DFT results

* Ni13OsZn6Ga4 in P1, (-241) surface, no spin: r2SCAN surface formation energy 1.69 J/m2